Computed values

trigonal AuGaS2 (space group P3m1, no. 156) / PET-MAD-S 1.6 (machine-learned potential) / softest optical mode frequency at q = 0 (negative if unstable) -43.74 cm-1
TiCu2Al (space group P4mm) / PBE / softest optical mode frequency at q = 0 (negative if unstable) 170.3 cm-1
CdHgCa2S4 (space group P3m1) / MACE-MPA-0 (machine-learned potential) / softest optical mode frequency at q = 0 (negative if unstable) 15.74 cm-1
PbHfO3 (space group Pm-3m), on the lattice of PbRuO3 / MACE-MPA-0 (machine-learned potential) / softest optical mode frequency at q = 0 (negative if unstable) -99.48 cm-1
tetragonal YGaN2 (space group P4/mmm, no. 123) / MACE-MPA-0 (machine-learned potential) / softest optical mode frequency at q = 0 (negative if unstable) -250.9 cm-1
monoclinic CaC2-II / PBE / softest optical mode frequency at q = 0 (negative if unstable) 75.86 cm-1
wurtzite InAs (space group P63mc), +1.5% biaxial strain in the (0001) plane / PET-OMAD-S (machine-learned potential) / softest optical mode frequency at q = 0 (negative if unstable) 39.09 cm-1
rhombohedral MgZnO2 (space group R-3m, no. 166), +2% uniaxial strain along [1-100], other dimensions held / PET-OMAD-S (machine-learned potential) / softest optical mode frequency at q = 0 (negative if unstable) 152.4 cm-1
B2 NiAl, +1.6% biaxial strain in the (110) plane, other dimensions held / PET-MAD-S 1.6 (machine-learned potential) / softest optical mode frequency at q = 0 (negative if unstable) 274.6 cm-1
anatase TiO2 (space group I41/amd) / PET-OMat-S (machine-learned potential) / softest optical mode frequency at q = 0 (negative if unstable) 100.0 cm-1
Ca2TiVO6 (space group P4/mmm) / PET-OMat-S (machine-learned potential) / softest optical mode frequency at q = 0 (negative if unstable) -96.28 cm-1
cubic SnSrTi2O6 (space group Fm-3m, no. 225) / PBEsol / softest optical mode frequency at q = 0 (negative if unstable) -153.0 cm-1 / one-third of the trace of the high-frequency dielectric tensor 7.940 / n∞ (orientational average) 2.818 / ne − no 0.000
orthorhombic V2S5 (space group Cmmm, no. 65) / PET-OMat-S (machine-learned potential) / softest optical mode frequency at q = 0 (negative if unstable) -144.8 cm-1
tetragonal In3PAs2 (space group I-4m2, no. 119), -1.5% biaxial strain in the (001) plane / SevenNet-l3i5 (machine-learned potential) / softest optical mode frequency at q = 0 (negative if unstable) 51.69 cm-1
BiSbTe3, sheet, +3% biaxial strain in its plane / LDA / softest optical mode frequency at q = 0 (negative if unstable) 41.64 cm-1
tetragonal Sn2GeSi (space group P-4m2, no. 115), -1% biaxial strain in the (001) plane / PBEsol / softest optical mode frequency at q = 0 (negative if unstable) 57.89 cm-1
rhombohedral MgCdGe2O6 (space group R3, no. 146) / SevenNet-l3i5+D3(BJ) (machine-learned potential) / softest optical mode frequency at q = 0 (negative if unstable) 129.1 cm-1
trigonal CaBe2As2 (space group P-3m1, no. 164), -2% uniaxial strain along [0001] / PET-OMAD-S+D3(BJ) (machine-learned potential) / softest optical mode frequency at q = 0 (negative if unstable) 99.84 cm-1
delafossite CuInO2 / PET-OMAD-S (machine-learned potential) / softest optical mode frequency at q = 0 (negative if unstable) 116.7 cm-1
hexagonal K3P (space group P63/mmc, no. 194) / revPBE / softest optical mode frequency at q = 0 (negative if unstable) 59.22 cm-1
monoclinic CuGaCl2Br2 (space group Cm, no. 8) / LDA / softest optical mode frequency at q = 0 (negative if unstable) 45.35 cm-1
CuAu-ordered AlGaN2 (space group P-4m2, no. 115) / PBEsol / softest optical mode frequency at q = 0 (negative if unstable) 251.6 cm-1
Te-I, +1.6% uniaxial strain along [1-100] / revPBE (remark: doubtful: the differences between the cells may be largely numerical noise or rounding) / softest optical mode frequency at q = 0 (negative if unstable) 83.90 cm-1
rhombohedral Zn7S5Se2 (space group R3m, no. 160) / PET-OMat-S+D3(BJ) (machine-learned potential) / softest optical mode frequency at q = 0 (negative if unstable) 32.84 cm-1